First-principles data

Compound, System, Theory, Remark, Initial-state Ga 1s core-level binding energy shift relative to the Ga average in the defect-free film [eV], "Ga 1s binding energy shift in the initial-state approximation, relative to the same atom without the defect [eV]"
"In-Ga-Zn oxide (amorphous, 1:2:1 metal atomic ratio)", "Ga atom (bonded to 4 O and 1 H; to 4 O without the defect; 1.86 Å from the defect) at interstitial H (charge -1; as H on metal; nearest metals Zn at 1.6 Å, Ga at 1.9 Å, Ga at 3.0 Å, Ga at 3.1 Å and Ga at 3.2 Å)", r2SCAN meta-GGA, "not checked against measurements; a learned potential made the glass; usually not the lowest form at this charge; without the cell's charged background, about 0.2 eV higher per unit of positive charge; with the core hole its sign may differ", 0.07, -0.07
amorphous Ga2O3, "Ga atom (neighbours O at 1.88, 1.93, 1.97, 2.02 and 2.24 Å; nearest metal Ga at 2.70 Å; 3.68 Å from the defect) at an O vacancy (charge +2; the missing O was bonded to 3 Ga; nearest metals Ga at 1.7 Å, Ga at 2.0 Å, Ga at 2.8 Å, Ga at 3.3 Å and Ga at 3.3 Å)", r2SCAN meta-GGA, "not checked against measurements; a learned potential made the glass; includes a lasting rearrangement of the glass; without the cell's charged background, about 0.2 eV higher per unit of positive charge; with the core hole its sign may differ", 0.79, 0.68